formula & method & remark & 0 K thermochemical limit for the reaction [eV] \\
\hline
gas-phase dissociative ionization e⁻ + Zn(EtCp)2 → Zn(EtCp) + EtCp⁺ + 2 e⁻ & PBE0-D3(BJ)//ωB97X-D3(BJ) & not checked against measurements; a ground state's spin is unsure & 10.29 \\
the gas-phase dissociative electron attachment e⁻ + SbHMe2 → SbHMe⁻ + CH3 & ωB97M-V//ωB97X-D3(BJ) & not checked against measurements & 1.39 \\
gas-phase dissociative electron attachment e⁻ + ZnMe(iPr) → ZnMe⁻ + iPr & ωB97M-V//ωB97X-D3(BJ) & not checked against measurements & 1.84 \\
reaction GeH$_2$Cl$_2$(g) + e⁻ → GeH$_2$Cl⁻(g) + Cl(g) & ωB97M-V//ωB97X-D3(BJ) & not checked against measurements & 1.73 \\